Calculated properties

CaTi4CN4 in R-3m by r2SCAN → net magnetic moment 0.0 μB per atom
orthorhombic Mg<sub>2</sub>NbBO<sub>6</sub> in Pnma by r2SCAN → density 4.16 g/cm³, energy above competing phases 1 meV/atom, cohesive energy 6.25 eV/atom
cubic CsSnBr3 in Pm-3m by G0W0 from r2SCAN (with r2SCAN's spin-orbit coupling added) → computed least direct gap by G0W0 with spin-orbit coupling 0.83 eV, computed excess of the least direct gap over the band gap by G0W0 with spin-orbit coupling 0.00 eV
monoclinic lithium magnesium borate in C2/c by r2SCAN → formation energy -2.7 eV per atom
trigonal Ca<sub>2</sub>Ag<sub>2</sub>Sn<sub>2</sub>Te<sub>5</sub> in P3m1 by HSE06 → computed least direct gap 1.09 eV
orthorhombic CaNiZnSi in Cmcm, wavelength: 633, thickness: 10 by PBEsol → mean absorption of a small sphere in water from 400 to 700 nm 32.6 μm² per μm³, mean absorption of a small sphere in water from 700 to 1350 nm 5.3 μm² per μm³, mean ε2 of the transitions between bands from 800 to 2500 nm 29.2
monoclinic Ca<sub>2</sub>P<sub>2</sub>Se<sub>6</sub> in P2<sub>1</sub>/c by r2SCAN+rVV10 → net magnetic moment 0.0 μB per atom
3R-LaCuO<sub>2</sub> by HSE06 → formation energy -2.4 eV per atom